DFT results

## cubic Ga4SbP3 (P-43m, No. 215)
GGA-PBEsol results
mixing enthalpy with respect to F-43m GaP and F-43m GaSb: 60.43 meV atom⁻¹